rhombohedral KAsF6 (R-3, #148) by r2SCAN, of the electrons alone, at long wavelengths → birefringence magnitude 0.012, index of refraction 1.419
hexagonal SnNbS2 (P-6m2, #187) by phonons alone in PBEsol, at 300 K → 300 K mean free path of conduction electrons 10.7 nm